crystal  space group  system  theory  work function [eV]
Nb2RuIr3  Cmmm  (111) surface  r2SCAN  4.36